DFT results

According to r2SCAN+rVV10, the reaction Ge2H6(g) → Ge2H5* + H* (dissociative adsorption) at neighbouring atoms of two dimers in one row (bare Ge and bare Ge) on clean Si(001)-2×1 (2.36 nm² cell) has a Ge-Ge distance at the transition state (a bond that the reaction forms) of 2.93 Å, a H-Ge distance at the transition state (a bond that the reaction forms) of 1.84 Å, a Ge-H distance at the transition state (a bond that the reaction breaks) of 1.73 Å and a lower bound on the transition state's imaginary frequency of 150 cm-1.

At the r2SCAN+rVV10 level, the reaction GeCl4 → GeCl3* + Cl* on pristine Ge(100) with tilted dimers in a p(2×2) arrangement (supercell area of 1.28 nm²) shows a Ge-Ge distance at the transition state (a bond that the reaction forms) of 3.33 Å, a Cl-Ge distance at the transition state (a bond that the reaction forms) of 2.65 Å, a Ge-Cl distance at the transition state (a bond that the reaction breaks) of 2.21 Å, a lower bound on the transition state's imaginary frequency of 81 cm-1 and a zero-point correction to the transition-state energy (relative to the separated reactants) of 0.00 eV.